Simulation summary

Q: What does r²SCAN with HSE06 band edges + a polaron self-interaction correction give for a Na substitutional on Zr in zircon (ZrSiO4) (remark: an unsure finite-size correction; a charge may not be stable)?
A: The zero phonon line (electron capture at charge -2) is 4.54 eV, the relaxation energy (electron capture at charge -2) is 1.22 eV, the mean phonon energy (electron capture at charge -2) is 81 meV, the lower bound on the Huang Rhys factor (electron capture at charge -2) is 15.1, the classical barrier to nonradiative capture (electron capture at charge -2) is 2.25 eV and the emission width at 300 K (electron capture at charge -2) is 0.78 eV.